Calculated properties

Y3SbSe2 (space group P-3m1) / r²SCAN+rVV10 / Y 4d contribution to N(EF) in states per eV per Y atom: 0.64 / Sb 5s contribution to N(EF) in states per eV per Sb atom: 0.005 / Sb 5p contribution to N(EF) in states per eV per Sb atom: 0.088 / Se 4p contribution to N(EF) in states per eV per Se atom: 0.064
Fr2Ag2TiS4 (space group P42/mcm) / r²SCAN+rVV10 / E_above_hull: 0.0 meV per atom / density ρ: 5.51 g/cm³ / spin-orbit-corrected formation energy per atom: -1.166 eV/atom
La4MgAg5 (space group P4/mmm) / r2SCAN / principal EFG component Vzz at the Mg site: 0.12 ×10²¹ V/m² / EFG asymmetry parameter η at the Mg site: 0.00 / Mg quadrupolar coupling magnitude: 0.594 MHz / highest Mg NQR frequency: 0.178 MHz
HfZr2Ni (space group Cmcm) / r2SCAN / unscreened Drude plasma energy: 2.69 eV / smallest eigenvalue of the unscreened plasma frequency tensor: 2.38 eV / lowest plasmon energy: 16.26 eV / plasmonic quality factor −ε1/ε2 at 633 nm: 0.19 / solar-weighted absorptance of an optically thick sample: 39 % / luminous transmittance of a 10 nm thick film: 19 %
HfTaIr (space group Pmmn) / r2SCAN / imaginary dielectric function ε2 (interband only) at 0.5 eV: 72 / imaginary dielectric function ε2 (interband only) at 0.75 eV: 56 / imaginary dielectric function ε2 (interband only) at 1 eV: 42 / imaginary dielectric function ε2 (interband only) at 1.25 eV: 41 / imaginary dielectric function ε2 (interband only) at 1.5 eV: 31 / imaginary dielectric function ε2 (interband only) at 2 eV: 21
TlPaS3 (space group R-3) / r²SCAN+rVV10 / ⟨V_Bader⟩(Tl): 31.3 Å^3 / ⟨V_Bader⟩(Pa): 19.1 Å^3 / ⟨V_Bader⟩(S): 32.1 Å^3
CaLaAuSi3 (space group Fmmm) / r2SCAN / R at λ = 450 nm: 44 % / R at λ = 550 nm: 46 % / R at λ = 633 nm: 41 % / R at λ = 650 nm: 42 %
Ti5CuSb3 (space group P63/mcm) / r2SCAN / Ti 3d contribution to N(EF) in states per eV per Ti atom: 0.80 / Cu 3d contribution to N(EF) in states per eV per Cu atom: 0.15 / Sb 5s contribution to N(EF) in states per eV per Sb atom: 0.005 / Sb 5p contribution to N(EF) in states per eV per Sb atom: 0.057
Cu3Ge (space group I4/mmm) / r2SCAN / imaginary dielectric function ε2 (interband only) at 0.5 eV: 106 / imaginary dielectric function ε2 (interband only) at 0.75 eV: 62 / imaginary dielectric function ε2 (interband only) at 1 eV: 28 / imaginary dielectric function ε2 (interband only) at 1.25 eV: 16 / imaginary dielectric function ε2 (interband only) at 1.5 eV: 15 / imaginary dielectric function ε2 (interband only) at 2 eV: 10
SrWO4 (space group P4/nbm) / r²SCAN shifted to the HSE06 gap / refractive index for 589 nm light polarised normal to the c axis: 1.94 / refractive index n in the crystallographic c direction at λ = 589 nm: 2.01; vs observed: SrWO4 (scheelite, I41/a): refractive index = 1.8897 (single crystal, at 632.8 nm, in the basal plane, minimum deviation prism), refractive index = 1.8853 (single crystal, at 589.3 nm, along c, minimum deviation prism)
zinc-blende CoN / r2SCAN / ωp: 4.88 eV / Fermi velocity vF (rms): 4.35 ×10⁵ m/s / resistivity–mean free path product (ρλ): 9.33 ×10⁻¹⁶ Ω m²
Co2PuI8 (space group P-1) / r²SCAN+U+rVV10 / Co atomic magnetic moment μ(Co): 2.53 Bohr magnetons / Pu atomic magnetic moment μ(Pu): 4.60 Bohr magnetons